Calculated properties

* Sn2PbSi5 (space group P-42m, tetragonal): vdW-DF3-opt1 calculated energy gap 0.00 eV
* InSnSb (space group P3m1, trigonal), on the lattice of AuSnSb: HSEsol density of states within about 0.2 eV of the Fermi energy 0.341 states/eV per atom